Formula	Symmetry	System	Theory	Remark	Result
monoclinic Sr2CuP2O8 (001)	C2/m	film thickness 18.8 Å	PBEsol	not the ground state	largest on-site spin moment 0.623 μ_B
Pt5NiGeSi2	Cm	neutral Pt vacancy (11-fold site), 27-atom cell	PBEsol	-	average outward relaxation of the first-neighbor shell around the defect -0.002 Å; max. displacement of host atoms 0.614 Å
orthorhombic ordered InTe0.5S0.5	Ima2	-	HSE06	-	atomic volume 30.0 Å^3/atom
hexagonal Zr2Pt2GaAl	P-6m2	neutral Ga-on-Zr antisite, relative to the pure elements, supercell of 36 atoms	TM	doubtful: it includes the strain energy of another functional's geometry	formation energy E_f 1.48 eV
ZrRh5Al4	-	slab cut parallel to the (101) plane, roughly 9 angstroms thick, using the ordered phase's crystallographic axes, outermost aluminum atoms replaced by gallium	r2SCAN	-	calculated energy gap 0.00 eV
orthorhombic Pd3CuZn	Cmcm	-	r²SCAN+SOC	-	enthalpy of formation -0.34 eV atom⁻¹
monoclinic ordered CoSi0.5Ge0.5	Cm	-	PET-OMat-S (machine-learned potential)	-	formation energy referenced to the C2/m phases of CoGe and CoSi 18.61 meV atom⁻¹
tetragonal SrCd2Ge2	I4/mmm	neutral C interstitial, 25-atom simulation cell	r²SCAN+SOC	-	density of states N(E) averaged over approximately EF ± 0.4 eV 0.307 states/eV per atom